Calculated properties

| Compound | Case | Theory | Remark | Shortest Ti–Si bond [Å] | Longest Ti–Si bond length [Å] | Titanium–nitrogen bond distance to the adsorbate [Å] |
|---|---|---|---|---|---|---|
| pristine (001) facet of C54-type TiSi<sub>2</sub> | surface Ti atom (bonded to 7 Si, and to N of the adsorbate; 0.1 Å above the adsorbate-free surface's top heavy atom) beside reacted Ti(NEtMe)4 (split into C9H24N3Ti (on Si and Ti) and C3H8N (on Ti)), surface coverage 0.64 nm⁻² | r²SCAN+rVV10 | the thin slab distorts; the surface is metastable, as it has a lower form; other products may be lower | 2.60 | 2.95 | 2.14 |